DFT results

Formula  Symmetry  Case  Theory  Remark  Isotropic hyperfine parameter a for ²⁷Al [MHz]  Axial part b of the aluminum-27 hyperfine interaction (A∥ = A_iso + 2b) [MHz]
alpha-Al2O3  R-3c  vanadium (V, which isn't a vacancy) on Al's site, charge 0, spin 1, about C3 symmetry, nucleus: Al with 6 O at 1.85 to 1.99 Å, 2.69 Å from the atom with the most spin  HSE06  the isotropic part lacks core polarization  -0.96  0.85
aluminum nitride  -  nitrogen self-interstitial neighboring silicon substituting for aluminum, charge +1, spin 1/2, about Cs symmetry, nucleus: Al with 4 N at 1.86 to 1.88 Å, 2.9 Å from the atom with the most spin  PBEsol on HSE06 geometries  the isotropic part lacks core polarization  -11.3  0.49